Calculated properties

[DFT-r2SCAN] NaCeFe4As4 (Cmmm): formation energy per atom = -0.51 eV per atom
[DFT-r2SCAN] GdZn3 (Pnma), (001)-oriented surface: specific surface energy = 1.29 J/m²
[DFT-r2SCAN] Li16Ta15PO48 (Cm), (021)-oriented surface: specific surface energy = 0.59 J/m²
[DFT-HSE06] ZnGe2O5 (Cmcm): computed minimum direct band gap = 3.82 eV, computed E_g^SOC = 3.47 eV, density = 5.67 g/cm^3, signed distance to the hull of all other phases (positive above) = 105 meV atom⁻¹
[DFT-r2SCAN] LuThIr4 (F-43m): density = 17.90 g/cm^3, signed distance to the hull of all other phases (positive above) = 20 meV atom⁻¹, E_coh per atom = 7.32 eV per atom, density of states at the Fermi level = 0.67 per eV per atom
[r²SCAN+rVV10] Si2Te (I-42m), (100) surface: specific surface energy = 0.60 J/m²
[DFT-r2SCAN] W3I7 (C2/c): bulk modulus B = 7 GPa
[r²SCAN+rVV10] La4ON2 (R-3m), no spin: formation energy per atom = -1.83 eV per atom